formula	symmetry	case	functional	result
LiCNS	Pnma	(010) surface plane, 9.1 Å thick film	HSE	mean nearest-neighbour (NN) spacing 1.501 Å; vertical distance between the film's topmost and bottommost nuclei 8.013 Å; separation of the closest pair of atoms 1.167 Å
Zn<sub>4</sub>CdS<sub>2</sub>Se<sub>3</sub>	Imm2	(100) surface plane, 7.9 Å thick film	HSE	mean nearest-neighbour (NN) spacing 2.372 Å; vertical distance between the film's topmost and bottommost nuclei 6.912 Å; separation of the closest pair of atoms 2.290 Å
Ga<sub>2</sub>InRhSc<sub>4</sub>	R-3m	(11-20) surface plane, 4.7 Å thick film	r²SCAN	mean nearest-neighbour (NN) spacing 2.737 Å; vertical distance between the film's topmost and bottommost nuclei 2.809 Å; separation of the closest pair of atoms 2.556 Å
Mo<sub>6</sub>Ta	R-3m	(0001) surface plane, 19.1 Å thick film	r²SCAN	mean nearest-neighbour (NN) spacing 2.673 Å; vertical distance between the film's topmost and bottommost nuclei 17.87 Å; separation of the closest pair of atoms 2.526 Å
PdGeBi	C2/m	(100) surface plane, 17.5 Å thick film	r²SCAN	mean nearest-neighbour (NN) spacing 2.618 Å; vertical distance between the film's topmost and bottommost nuclei 15.08 Å; separation of the closest pair of atoms 2.503 Å
SnPd<sub>2</sub>BaSb	P2<sub>1</sub>/m	(010) surface plane, 9.3 Å thick film	r²SCAN	mean nearest-neighbour (NN) spacing 2.788 Å; vertical distance between the film's topmost and bottommost nuclei 7.410 Å; separation of the closest pair of atoms 2.628 Å
Cd<sub>3</sub>PbS<sub>4</sub>	Cm	(010) surface plane, 10.5 Å thick film	HSE	mean nearest-neighbour (NN) spacing 2.526 Å; vertical distance between the film's topmost and bottommost nuclei 9.441 Å; separation of the closest pair of atoms 2.442 Å
SnGa<sub>6</sub>	P4/nbm	(101) surface plane, 9.4 Å thick film	r²SCAN	mean nearest-neighbour (NN) spacing 2.667 Å; vertical distance between the film's topmost and bottommost nuclei 8.157 Å; separation of the closest pair of atoms 2.566 Å
InAuZr	F-43m	(110) surface plane, 15.9 Å thick film	r²SCAN	mean nearest-neighbour (NN) spacing 2.774 Å; vertical distance between the film's topmost and bottommost nuclei 13.73 Å; separation of the closest pair of atoms 2.739 Å
ZnSb2	P21/c	(001) surface, 4.3 Å film	HSE	mean nearest-neighbour (NN) spacing 2.611 Å; vertical distance between the film's topmost and bottommost nuclei 4.136 Å; separation of the closest pair of atoms 2.582 Å
lanthanum lutetium oxide	P3m1	(11-20) surface plane, 3.7 Å thick film	r²SCAN	mean nearest-neighbour (NN) spacing 2.151 Å; vertical distance between the film's topmost and bottommost nuclei 2.584 Å; separation of the closest pair of atoms 2.111 Å
Au<sub>3</sub>Pd<sub>2</sub>Ca<sub>2</sub>	C2/m	(001) surface plane, 12.8 Å thick film	r²SCAN	mean nearest-neighbour (NN) spacing 2.753 Å; vertical distance between the film's topmost and bottommost nuclei 12.05 Å; separation of the closest pair of atoms 2.703 Å
RbCaCl3	R3c	(11-20) surface, 11.3 Å film	HSE	mean nearest-neighbour (NN) spacing 2.796 Å; vertical distance between the film's topmost and bottommost nuclei 10.27 Å; separation of the closest pair of atoms 2.603 Å
Ti3Ir	Immm	(010) surface, 8.8 Å film	r²SCAN	mean nearest-neighbour (NN) spacing 2.602 Å; vertical distance between the film's topmost and bottommost nuclei 6.826 Å; separation of the closest pair of atoms 2.522 Å
CaBSi	P-6m2	(11-20) surface plane, 10.6 Å thick film	r²SCAN	mean nearest-neighbour (NN) spacing 2.311 Å; vertical distance between the film's topmost and bottommost nuclei 9.691 Å; separation of the closest pair of atoms 1.964 Å
MoTiN	I4<sub>1</sub>md	(110) surface plane, 4.4 Å thick film	r²SCAN	mean nearest-neighbour (NN) spacing 1.960 Å; vertical distance between the film's topmost and bottommost nuclei 2.972 Å; separation of the closest pair of atoms 1.878 Å
NbRhCoGa	F-43m	(110) surface, 6.4 Å film	GGA-PBEsol	mean nearest-neighbour (NN) spacing 2.513 Å; vertical distance between the film's topmost and bottommost nuclei 4.444 Å; separation of the closest pair of atoms 2.433 Å
Cu<sub>4</sub>Y	I4/mmm	(001) surface plane, 4.4 Å thick film	r²SCAN	mean nearest-neighbour (NN) spacing 2.485 Å; vertical distance between the film's topmost and bottommost nuclei 2.594 Å; separation of the closest pair of atoms 2.407 Å
Y<sub>3</sub>GeTe<sub>2</sub>	P-3m1	(11-20) surface plane, 8.5 Å thick film	r²SCAN	mean nearest-neighbour (NN) spacing 2.905 Å; vertical distance between the film's topmost and bottommost nuclei 6.822 Å; separation of the closest pair of atoms 2.761 Å
copper(II) oxide	I4/m	(100) surface plane, 6.8 Å thick film	r²SCAN	mean nearest-neighbour (NN) spacing 1.895 Å; vertical distance between the film's topmost and bottommost nuclei 5.057 Å; separation of the closest pair of atoms 1.876 Å
manganese orthogermanate	-	(010) surface slab, around 14 angstroms thick, outermost manganese swapped out for cobalt	GGA-PBEsol	mean nearest-neighbour (NN) spacing 1.928 Å; thickness d from the bottommost to the topmost atom 12.15 Å; distance from a substituent to the closest unsubstituted atom of the slab 1.873 Å
Sn<sub>3</sub>Pt<sub>7</sub>	C2/m	(100) surface plane, 15.2 Å thick film	GGA-PBEsol	mean nearest-neighbour (NN) spacing 2.713 Å; vertical distance between the film's topmost and bottommost nuclei 13.44 Å; separation of the closest pair of atoms 2.684 Å
MgTi5	P-6m2	(11-20) surface, 5.8 Å film	r²SCAN	mean nearest-neighbour (NN) spacing 2.749 Å; vertical distance between the film's topmost and bottommost nuclei 4.963 Å; separation of the closest pair of atoms 2.676 Å
Ir<sub>2</sub>TiScLa	I-4m2	(100) surface plane, 4.3 Å thick film	r²SCAN	mean nearest-neighbour (NN) spacing 2.533 Å; vertical distance between the film's topmost and bottommost nuclei 2.888 Å; separation of the closest pair of atoms 2.361 Å
BiGaPt<sub>2</sub>Zr<sub>2</sub>	I-42d	(110) surface plane, 4.5 Å thick film	r²SCAN	mean nearest-neighbour (NN) spacing 2.602 Å; vertical distance between the film's topmost and bottommost nuclei 3.060 Å; separation of the closest pair of atoms 2.503 Å
Bi<sub>2</sub>Ba<sub>3</sub>	P-3m1	-	GGA-PBEsol	mean nearest-neighbour (NN) spacing 3.544 Å; unit-cell parameter a 5.931 Å; average distance from Ba to its 11 nearest neighbors 3.935 Å
Au<sub>5</sub>Ta	P-62m	(10-10) surface plane, 4.3 Å thick film	r²SCAN	mean nearest-neighbour (NN) spacing 2.773 Å; vertical distance between the film's topmost and bottommost nuclei 2.855 Å; separation of the closest pair of atoms 2.769 Å
ruthenium trioxide	P6<sub>3</sub>22	(11-20) surface plane, 4.7 Å thick film	r²SCAN	mean nearest-neighbour (NN) spacing 1.748 Å; vertical distance between the film's topmost and bottommost nuclei 5.025 Å; separation of the closest pair of atoms 1.670 Å
InRhZrMg	F-43m	(110) surface plane, 11.6 Å thick film	r²SCAN	mean nearest-neighbour (NN) spacing 2.719 Å; vertical distance between the film's topmost and bottommost nuclei 11.22 Å; separation of the closest pair of atoms 2.582 Å
VMoSi	-	(10-10) film, about 12 Å thick (on the ordered crystal's own axes), with Hf for the outermost V	GGA-PBEsol	mean nearest-neighbour (NN) spacing 2.461 Å; thickness d from the bottommost to the topmost atom 9.846 Å; distance from a substituent to the closest unsubstituted atom of the slab 2.578 Å
Cd<sub>5</sub>S<sub>4</sub>Se	I-4	(100) surface plane, 13.9 Å thick film	HSE	mean nearest-neighbour (NN) spacing 2.472 Å; vertical distance between the film's topmost and bottommost nuclei 13.72 Å; separation of the closest pair of atoms 2.329 Å
AuRbS<sub>2</sub>	Cmcm	(100) surface plane, 8.5 Å thick film	HSE	mean nearest-neighbour (NN) spacing 2.567 Å; vertical distance between the film's topmost and bottommost nuclei 5.797 Å; separation of the closest pair of atoms 2.339 Å